gaseous Fe(CO)4(PF3), name: tetracarbonyl(trifluorophosphine)iron by B2GP-PLYP-D3(BJ)//ωB97X-D3(BJ) (remark: not checked against measurements; the double hybrid and the other functionals disagree; spin-contaminated; the ion is at best metastable) → adiabatic electron affinity -0.46 eV, vertical detachment energy (VDE) of the anion 1.24 eV
gaseous Te(NEt2), name: (diethylamido)tellurium by ωB97M-V//ωB97X-D3(BJ) (remark: not checked against measurements) → adiabatic electron affinity 1.66 eV